Relaxed structures from a DFT study of interstitial Na at the threading edge (a-type) dislocation in AlN (P63mc)

They can include metastable forms and reference structures, such as a clean host or a free molecule. Learned potentials proposed many of the starting structures, and made any amorphous part.

The defect in the perfect supercell (Al336N336Na, net moment 0.8 μB), relaxed in r2SCAN:
673
Lattice="17.088 -18.8346 0 20.1949 18.8346 0 0 0 9.9566" pbc="T T T"
Na 15.916 -16.365 0.897
N 15.563 -14.352 1.874
N 18.645 -14.339 1.9
N 21.755 -14.347 1.885
N 10.87 -11.656 1.883
N 13.977 -11.652 1.884
N 23.307 -11.656 1.885
N 17.09 -11.647 1.887
N 20.206 -11.647 1.885
N 9.318 -8.967 1.883
N 12.424 -8.962 1.883
N 15.534 -8.96 1.882
N 18.645 -8.96 1.885
N 21.754 -8.961 1.884
N 24.858 -8.967 1.884
N 7.767 -6.279 1.883
N 10.872 -6.274 1.883
N 13.98 -6.272 1.883
N 17.089 -6.272 1.883
N 20.197 -6.272 1.883
N 23.303 -6.274 1.883
N 26.408 -6.279 1.883
N 29.513 -6.283 1.884
N 6.216 -3.59 1.883
N 9.322 -3.586 1.883
N 12.428 -3.584 1.882
N 15.535 -3.583 1.883
N 18.642 -3.583 1.883
N 21.748 -3.584 1.883
N 24.854 -3.586 1.883
N 27.958 -3.59 1.883
N 31.064 -3.595 1.885
N 1.556 -0.889 1.887
N 4.667 -0.901 1.881
N 7.771 -0.897 1.883
N 10.877 -0.895 1.883
N 13.982 -0.895 1.883
N 17.088 -0.894 1.883
N 20.194 -0.895 1.883
N 23.299 -0.895 1.883
N 26.404 -0.897 1.883
N 29.508 -0.9 1.883
N 32.613 -0.905 1.887
N 35.722 -0.906 1.9
N 3.101 1.788 1.887
N 6.222 1.797 1.883
N 9.327 1.796 1.883
N 12.431 1.795 1.883
N 15.536 1.795 1.883
N 18.641 1.795 1.883
N 21.745 1.795 1.883
N 24.85 1.794 1.883
N 27.954 1.794 1.883
N 31.061 1.793 1.884
N 34.192 1.77 1.874
N 7.773 4.487 1.884
N 10.878 4.485 1.883
N 13.983 4.484 1.883
N 17.088 4.484 1.883
N 20.194 4.484 1.883
N 23.299 4.484 1.883
N 26.404 4.485 1.883
N 29.51 4.485 1.883
N 32.617 4.487 1.889
N 9.324 7.176 1.884
N 12.429 7.174 1.883
N 15.535 7.173 1.883
N 18.641 7.172 1.883
N 21.747 7.173 1.883
N 24.853 7.173 1.883
N 27.959 7.175 1.883
N 10.875 9.864 1.883
N 13.98 9.861 1.883
N 17.087 9.861 1.884
N 20.194 9.861 1.883
N 23.301 9.862 1.883
N 26.408 9.863 1.883
N 15.531 12.547 1.884
N 18.64 12.549 1.885
N 21.748 12.549 1.884
N 24.856 12.551 1.883
N 17.083 15.231 1.885
N 20.195 15.239 1.885
N 23.303 15.238 1.883
N 17.066 -17.028 2.53
Al 13.96 -15.235 2.489
Al 20.208 -15.246 2.47
Al 21.757 -12.55 2.475
Al 12.42 -12.546 2.476
Al 15.534 -12.538 2.473
Al 18.656 -12.529 2.473
Al 10.87 -9.86 2.473
Al 13.978 -9.85 2.473
Al 20.202 -9.852 2.474
Al 23.306 -9.861 2.474
Al 26.41 -9.865 2.473
Al 17.089 -9.847 2.475
Al 9.32 -7.173 2.472
Al 12.426 -7.166 2.472
Al 15.534 -7.164 2.473
Al 18.643 -7.164 2.473
Al 21.751 -7.168 2.473
Al 24.855 -7.173 2.473
Al 27.959 -7.178 2.473
Al 4.666 -4.492 2.472
Al 7.77 -4.486 2.472
Al 10.875 -4.481 2.472
Al 13.981 -4.478 2.472
Al 17.088 -4.478 2.472
Al 20.195 -4.478 2.473
Al 23.3 -4.481 2.473
Al 26.404 -4.486 2.473
Al 29.508 -4.491 2.474
Al 3.118 -1.804 2.467
Al 6.222 -1.798 2.473
Al 9.325 -1.793 2.472
Al 12.43 -1.791 2.472
Al 15.535 -1.79 2.472
Al 18.641 -1.79 2.472
Al 21.746 -1.791 2.473
Al 24.85 -1.794 2.473
Al 27.953 -1.798 2.473
Al 31.054 -1.804 2.476
Al 34.16 -1.821 2.473
Al 1.582 0.88 2.539
Al 4.675 0.892 2.467
Al 7.777 0.897 2.472
Al 10.88 0.898 2.472
Al 13.984 0.899 2.472
Al 17.088 0.899 2.472
Al 20.193 0.898 2.472
Al 23.297 0.897 2.473
Al 26.399 0.895 2.473
Al 29.501 0.892 2.473
Al 32.606 0.888 2.473
Al 6.224 3.589 2.474
Al 9.327 3.588 2.473
Al 12.431 3.588 2.473
Al 15.535 3.588 2.473
Al 18.641 3.588 2.472
Al 21.746 3.587 2.472
Al 24.85 3.588 2.472
Al 27.954 3.588 2.473
Al 31.056 3.589 2.476
Al 7.773 6.28 2.474
Al 10.877 6.278 2.473
Al 13.982 6.277 2.473
Al 17.088 6.276 2.473
Al 20.194 6.276 2.473
Al 23.299 6.277 2.472
Al 26.405 6.278 2.473
Al 29.51 6.281 2.473
Al 12.427 8.966 2.473
Al 15.534 8.965 2.473
Al 18.641 8.964 2.473
Al 21.748 8.965 2.473
Al 24.854 8.966 2.472
Al 27.96 8.969 2.473
Al 13.977 11.652 2.473
Al 17.086 11.652 2.474
Al 20.195 11.652 2.473
Al 23.303 11.654 2.473
Al 26.41 11.656 2.472
Al 15.526 14.336 2.474
Al 18.64 14.339 2.475
Al 21.752 14.34 2.474
Al 20.201 17.028 2.47
Al 17.146 -15.144 2.661
Al 35.669 0.795 2.661
N 13.976 -15.245 4.38
N 20.207 -15.239 4.37
N 12.423 -12.551 4.375
N 15.527 -12.534 4.372
N 18.655 -12.529 4.372
N 21.755 -12.549 4.376
N 10.872 -9.862 4.372
N 17.089 -9.851 4.373
N 20.201 -9.85 4.373
N 23.304 -9.861 4.373
N 26.409 -9.865 4.373
N 13.977 -9.85 4.37
N 9.322 -7.174 4.372
N 12.427 -7.167 4.371
N 15.535 -7.165 4.372
N 18.643 -7.165 4.372
N 21.75 -7.167 4.372
N 24.854 -7.173 4.372
N 27.959 -7.178 4.372
N 4.67 -4.496 4.371
N 7.772 -4.487 4.372
N 10.876 -4.481 4.371
N 13.982 -4.479 4.371
N 17.088 -4.478 4.372
N 20.195 -4.479 4.372
N 23.3 -4.481 4.372
N 26.404 -4.486 4.372
N 29.508 -4.49 4.373
N 3.127 -1.818 4.364
N 6.223 -1.799 4.372
N 9.327 -1.794 4.372
N 12.431 -1.791 4.372
N 15.536 -1.79 4.372
N 18.641 -1.79 4.372
N 21.746 -1.791 4.372
N 24.85 -1.794 4.372
N 27.954 -1.797 4.372
N 31.057 -1.802 4.374
N 34.16 -1.82 4.373
N 4.692 0.892 4.364
N 7.782 0.895 4.371
N 10.881 0.897 4.372
N 13.984 0.898 4.372
N 17.088 0.899 4.372
N 20.193 0.898 4.372
N 23.297 0.897 4.372
N 26.4 0.895 4.371
N 29.499 0.892 4.37
N 32.599 0.892 4.372
N 6.224 3.589 4.374
N 9.327 3.588 4.372
N 12.431 3.588 4.372
N 15.536 3.588 4.372
N 18.641 3.588 4.372
N 21.746 3.587 4.372
N 24.851 3.587 4.372
N 27.956 3.587 4.372
N 31.061 3.589 4.375
N 7.771 6.281 4.373
N 10.876 6.278 4.372
N 13.982 6.277 4.372
N 17.088 6.277 4.372
N 20.194 6.277 4.372
N 23.3 6.277 4.372
N 26.406 6.277 4.372
N 29.512 6.279 4.373
N 12.426 8.966 4.372
N 15.533 8.965 4.373
N 18.64 8.965 4.373
N 21.748 8.965 4.372
N 24.855 8.966 4.372
N 27.962 8.968 4.372
N 13.976 11.653 4.373
N 17.085 11.653 4.373
N 20.195 11.653 4.373
N 23.304 11.653 4.372
N 26.412 11.655 4.371
N 15.524 14.337 4.373
N 18.638 14.34 4.376
N 21.752 14.34 4.374
N 20.194 17.026 4.37
N 17.098 -15.155 4.539
N 1.635 0.849 4.477
N 35.655 0.841 4.539
Al 17.101 -17.048 4.612
Al 15.496 -14.305 4.996
Al 18.7 -14.3 5.001
Al 21.768 -14.341 4.964
Al 10.865 -11.652 4.963
Al 23.311 -11.653 4.964
Al 13.968 -11.636 4.958
Al 17.095 -11.641 4.959
Al 20.21 -11.637 4.966
Al 9.317 -8.966 4.962
Al 12.421 -8.957 4.961
Al 15.533 -8.955 4.962
Al 18.646 -8.955 4.962
Al 21.755 -8.958 4.963
Al 24.858 -8.966 4.963
Al 7.768 -6.279 4.961
Al 10.872 -6.273 4.961
Al 13.98 -6.27 4.961
Al 17.089 -6.269 4.962
Al 20.197 -6.27 4.962
Al 23.303 -6.273 4.962
Al 26.407 -6.279 4.962
Al 29.512 -6.284 4.962
Al 6.219 -3.593 4.961
Al 9.323 -3.586 4.961
Al 12.429 -3.583 4.961
Al 15.535 -3.582 4.961
Al 18.642 -3.582 4.962
Al 21.748 -3.584 4.962
Al 24.852 -3.587 4.962
Al 27.956 -3.591 4.962
Al 31.061 -3.599 4.962
Al 1.574 -0.954 4.963
Al 35.715 -0.973 5.001
Al 4.672 -0.903 4.958
Al 7.775 -0.898 4.961
Al 10.879 -0.895 4.961
Al 13.983 -0.894 4.961
Al 17.088 -0.894 4.961
Al 20.193 -0.894 4.961
Al 23.298 -0.895 4.962
Al 26.401 -0.898 4.962
Al 29.504 -0.902 4.962
Al 32.61 -0.912 4.959
Al 3.166 1.804 4.963
Al 6.237 1.794 4.961
Al 9.332 1.795 4.962
Al 12.433 1.795 4.962
Al 15.536 1.795 4.962
Al 18.641 1.795 4.962
Al 21.745 1.795 4.962
Al 24.848 1.794 4.961
Al 27.948 1.793 4.961
Al 31.042 1.793 4.958
Al 34.117 1.804 4.996
Al 7.778 4.488 4.963
Al 10.879 4.485 4.962
Al 13.983 4.484 4.962
Al 17.088 4.484 4.962
Al 20.193 4.484 4.962
Al 23.298 4.484 4.962
Al 26.402 4.485 4.962
Al 29.504 4.487 4.963
Al 32.604 4.495 4.968
Al 9.325 7.177 4.963
Al 12.429 7.174 4.962
Al 15.535 7.172 4.962
Al 18.641 7.172 4.962
Al 21.747 7.172 4.962
Al 24.852 7.173 4.962
Al 27.957 7.176 4.962
Al 10.874 9.864 4.962
Al 13.979 9.86 4.962
Al 17.087 9.859 4.963
Al 20.194 9.859 4.962
Al 23.301 9.86 4.962
Al 26.408 9.863 4.962
Al 15.529 12.543 4.963
Al 18.64 12.544 4.964
Al 21.75 12.545 4.963
Al 24.859 12.547 4.962
Al 17.076 15.222 4.966
Al 20.197 15.225 4.964
Al 23.313 15.227 4.961
N 1.568 -0.968 6.846
N 3.176 1.817 6.846
N 15.49 -14.305 6.88
N 18.691 -14.31 6.876
N 21.766 -14.34 6.865
N 10.867 -11.653 6.863
N 23.31 -11.653 6.863
N 13.965 -11.635 6.857
N 17.096 -11.645 6.86
N 20.207 -11.642 6.867
N 9.317 -8.966 6.861
N 12.42 -8.957 6.86
N 15.533 -8.958 6.862
N 18.647 -8.957 6.862
N 21.755 -8.959 6.863
N 24.858 -8.966 6.862
N 7.767 -6.279 6.861
N 10.871 -6.273 6.86
N 13.98 -6.271 6.861
N 17.089 -6.271 6.861
N 20.197 -6.271 6.861
N 23.304 -6.274 6.862
N 26.408 -6.279 6.862
N 29.513 -6.284 6.862
N 6.217 -3.592 6.861
N 9.322 -3.586 6.861
N 12.428 -3.584 6.861
N 15.535 -3.583 6.861
N 18.642 -3.583 6.861
N 21.748 -3.584 6.861
N 24.853 -3.586 6.861
N 27.958 -3.591 6.861
N 31.062 -3.598 6.862
N 35.72 -0.96 6.876
N 4.666 -0.9 6.863
N 7.773 -0.897 6.861
N 10.878 -0.895 6.861
N 13.983 -0.894 6.861
N 17.088 -0.894 6.861
N 20.194 -0.894 6.861
N 23.299 -0.895 6.861
N 26.403 -0.897 6.861
N 29.506 -0.901 6.862
N 32.614 -0.911 6.86
N 6.237 1.796 6.862
N 9.332 1.796 6.861
N 12.433 1.795 6.861
N 15.536 1.795 6.861
N 18.641 1.795 6.861
N 21.745 1.795 6.861
N 24.848 1.795 6.861
N 27.947 1.794 6.86
N 31.039 1.795 6.857
N 34.115 1.81 6.88
N 7.777 4.488 6.862
N 10.879 4.486 6.861
N 13.983 4.484 6.861
N 17.088 4.484 6.861
N 20.193 4.484 6.861
N 23.298 4.484 6.861
N 26.402 4.485 6.861
N 29.506 4.487 6.863
N 32.608 4.492 6.87
N 9.325 7.177 6.862
N 12.429 7.174 6.862
N 15.535 7.172 6.861
N 18.641 7.172 6.861
N 21.747 7.172 6.861
N 24.853 7.173 6.861
N 27.958 7.176 6.861
N 10.875 9.864 6.862
N 13.98 9.86 6.862
N 17.087 9.859 6.862
N 20.194 9.86 6.862
N 23.301 9.86 6.861
N 26.408 9.862 6.861
N 15.53 12.545 6.863
N 18.639 12.545 6.863
N 21.749 12.545 6.862
N 24.858 12.546 6.861
N 17.079 15.227 6.867
N 20.195 15.227 6.865
N 23.311 15.225 6.862
N 17.109 -17.053 7.059
Al 17.093 -15.148 7.325
Al 1.678 0.825 7.293
Al 35.646 0.843 7.325
Al 15.523 -12.499 7.438
Al 13.973 -9.841 7.45
Al 17.092 -9.844 7.449
Al 6.224 -1.799 7.449
Al 31.053 -1.808 7.45
Al 32.567 0.877 7.438
Al 13.956 -15.233 7.467
Al 20.225 -15.237 7.466
Al 12.418 -12.543 7.452
Al 18.658 -12.523 7.469
Al 21.76 -12.546 7.454
Al 10.869 -9.858 7.451
Al 23.306 -9.86 7.452
Al 26.41 -9.865 7.452
Al 20.203 -9.849 7.454
Al 9.32 -7.172 7.451
Al 12.425 -7.163 7.45
Al 15.534 -7.162 7.451
Al 18.644 -7.163 7.451
Al 21.751 -7.167 7.452
Al 24.855 -7.173 7.452
Al 27.959 -7.178 7.451
Al 4.67 -4.499 7.452
Al 7.771 -4.486 7.451
Al 10.875 -4.48 7.45
Al 13.982 -4.477 7.451
Al 17.088 -4.477 7.451
Al 20.195 -4.478 7.451
Al 23.3 -4.481 7.451
Al 26.404 -4.486 7.451
Al 29.507 -4.493 7.451
Al 3.13 -1.827 7.46
Al 9.326 -1.794 7.451
Al 12.43 -1.791 7.451
Al 15.536 -1.79 7.451
Al 18.641 -1.79 7.451
Al 21.746 -1.791 7.451
Al 24.849 -1.794 7.451
Al 27.951 -1.799 7.451
Al 34.155 -1.825 7.469
Al 4.7 0.893 7.46
Al 7.785 0.896 7.452
Al 10.882 0.898 7.451
Al 13.984 0.899 7.451
Al 17.088 0.899 7.451
Al 20.192 0.898 7.451
Al 23.296 0.897 7.451
Al 26.396 0.895 7.451
Al 29.49 0.892 7.45
Al 6.229 3.591 7.452
Al 9.329 3.589 7.451
Al 12.432 3.588 7.451
Al 15.536 3.588 7.451
Al 18.641 3.588 7.451
Al 21.745 3.587 7.451
Al 24.849 3.587 7.451
Al 27.951 3.588 7.451
Al 31.052 3.589 7.452
Al 7.774 6.282 7.452
Al 10.877 6.278 7.451
Al 13.982 6.277 7.451
Al 17.088 6.276 7.451
Al 20.194 6.276 7.451
Al 23.299 6.277 7.451
Al 26.404 6.278 7.451
Al 29.508 6.281 7.451
Al 12.427 8.966 7.451
Al 15.533 8.964 7.451
Al 18.64 8.964 7.451
Al 21.748 8.964 7.451
Al 24.854 8.966 7.451
Al 27.96 8.969 7.451
Al 13.976 11.652 7.452
Al 17.085 11.65 7.452
Al 20.195 11.651 7.452
Al 23.304 11.652 7.451
Al 26.411 11.654 7.451
Al 15.524 14.334 7.454
Al 18.638 14.334 7.454
Al 21.753 14.335 7.452
Al 20.201 17.009 7.466
Al 17.172 -17.09 9.002
N 1.641 0.846 9.248
N 17.073 -15.218 9.275
N 15.529 -12.477 9.335
N 13.974 -9.841 9.35
N 17.093 -9.842 9.349
N 12.425 -7.164 9.35
N 15.535 -7.163 9.35
N 10.875 -4.48 9.35
N 13.982 -4.478 9.35
N 6.222 -1.798 9.349
N 12.43 -1.791 9.35
N 15.535 -1.79 9.35
N 31.051 -1.81 9.35
N 32.551 0.861 9.335
N 35.697 0.895 9.275
N 13.992 -15.254 9.377
N 20.193 -15.249 9.363
N 12.428 -12.552 9.354
N 21.751 -12.553 9.354
N 18.64 -12.55 9.367
N 10.873 -9.862 9.351
N 20.197 -9.857 9.353
N 23.303 -9.863 9.352
N 26.409 -9.866 9.351
N 9.321 -7.173 9.35
N 18.644 -7.163 9.351
N 21.749 -7.17 9.351
N 24.854 -7.174 9.351
N 27.959 -7.178 9.351
N 4.666 -4.493 9.351
N 7.771 -4.486 9.35
N 17.088 -4.477 9.35
N 20.195 -4.478 9.35
N 23.3 -4.482 9.35
N 26.404 -4.487 9.351
N 29.507 -4.492 9.351
N 3.117 -1.809 9.358
N 9.325 -1.793 9.35
N 18.641 -1.79 9.35
N 21.746 -1.791 9.35
N 24.849 -1.794 9.35
N 27.951 -1.799 9.35
N 34.169 -1.796 9.367
N 4.678 0.896 9.358
N 7.778 0.897 9.351
N 10.88 0.898 9.35
N 13.984 0.899 9.35
N 17.088 0.899 9.35
N 20.193 0.898 9.35
N 23.296 0.897 9.35
N 26.397 0.895 9.35
N 29.49 0.891 9.35
N 6.219 3.589 9.352
N 9.325 3.588 9.351
N 12.43 3.588 9.351
N 15.535 3.588 9.35
N 18.641 3.588 9.35
N 21.746 3.588 9.35
N 24.851 3.587 9.35
N 27.957 3.587 9.351
N 31.065 3.585 9.354
N 7.77 6.28 9.352
N 10.876 6.278 9.351
N 13.981 6.277 9.351
N 17.088 6.277 9.351
N 20.194 6.277 9.35
N 23.3 6.277 9.35
N 26.406 6.278 9.35
N 29.513 6.279 9.351
N 12.426 8.967 9.351
N 15.533 8.966 9.351
N 18.641 8.966 9.351
N 21.748 8.966 9.351
N 24.855 8.967 9.35
N 27.962 8.968 9.35
N 13.977 11.654 9.351
N 17.086 11.655 9.352
N 20.194 11.655 9.351
N 23.303 11.655 9.351
N 26.411 11.656 9.35
N 15.529 14.343 9.354
N 18.64 14.345 9.354
N 21.749 14.345 9.352
N 20.196 17.043 9.363
Al 18.632 -14.357 9.943
Al 21.756 -14.346 9.943
Al 15.526 -14.226 9.865
Al 10.866 -11.653 9.94
Al 20.204 -11.65 9.944
Al 23.307 -11.656 9.942
Al 13.961 -11.621 9.944
Al 17.102 -11.622 9.947
Al 9.317 -8.966 9.94
Al 12.419 -8.952 9.941
Al 15.534 -8.951 9.939
Al 18.649 -8.952 9.942
Al 21.753 -8.961 9.941
Al 24.857 -8.967 9.941
Al 7.767 -6.279 9.94
Al 10.871 -6.271 9.94
Al 13.98 -6.269 9.94
Al 17.089 -6.268 9.94
Al 20.198 -6.269 9.941
Al 23.303 -6.274 9.94
Al 26.407 -6.28 9.94
Al 29.511 -6.285 9.941
Al 6.218 -3.591 9.94
Al 9.322 -3.586 9.94
Al 12.428 -3.583 9.94
Al 15.535 -3.582 9.94
Al 18.642 -3.582 9.94
Al 21.748 -3.583 9.94
Al 24.852 -3.587 9.94
Al 27.955 -3.593 9.94
Al 31.059 -3.602 9.942
Al 1.565 -0.902 9.939
Al 4.671 -0.903 9.94
Al 7.773 -0.897 9.94
Al 10.878 -0.895 9.94
Al 13.983 -0.894 9.94
Al 17.088 -0.894 9.94
Al 20.193 -0.894 9.94
Al 23.297 -0.896 9.94
Al 26.4 -0.898 9.94
Al 29.5 -0.905 9.94
Al 32.597 -0.928 9.947
Al 35.731 -0.886 9.943
Al 34.065 1.739 9.865
Al 3.117 1.786 9.939
Al 6.229 1.796 9.943
Al 9.329 1.795 9.941
Al 12.432 1.795 9.94
Al 15.536 1.795 9.94
Al 18.64 1.795 9.94
Al 21.744 1.795 9.94
Al 24.846 1.794 9.94
Al 27.943 1.793 9.941
Al 31.025 1.792 9.944
Al 7.774 4.487 9.941
Al 10.878 4.485 9.94
Al 13.983 4.484 9.94
Al 17.088 4.484 9.94
Al 20.193 4.484 9.94
Al 23.298 4.484 9.94
Al 26.402 4.485 9.94
Al 29.506 4.487 9.94
Al 32.611 4.491 9.948
Al 9.324 7.176 9.941
Al 12.429 7.174 9.94
Al 15.535 7.173 9.94
Al 18.641 7.172 9.94
Al 21.747 7.173 9.94
Al 24.852 7.174 9.94
Al 27.957 7.176 9.94
Al 10.874 9.863 9.941
Al 13.98 9.861 9.941
Al 17.087 9.86 9.941
Al 20.194 9.86 9.941
Al 23.301 9.861 9.94
Al 26.407 9.863 9.94
Al 15.531 12.547 9.941
Al 18.64 12.548 9.942
Al 21.748 12.549 9.941
Al 24.858 12.549 9.941
Al 17.085 15.234 9.944
Al 20.195 15.238 9.943
Al 23.308 15.233 9.942
